According to r2SCAN, NaCl-type ScS has a phonon-limited resistivity at 300 K along the best direction in r2SCAN of 31.75 μΩ cm, a ratio of the highest to the lowest resistivity by direction in r2SCAN of 1.00, a phonon-limited resistivity at 77 K by Ziman's formula in r2SCAN of 5.37 μΩ cm, a rise of the phonon-limited resistivity with temperature at 300 K in r2SCAN of 0.358 % per K, a Drude lifetime of the electrons at 300 K in r2SCAN of 3.4 fs and a plasma energy in r2SCAN of 6.70 eV.